When Co2GaGe2 (P-3m1) is calculated with r²SCAN, the average volume per atom is 13.4 A^3/atom.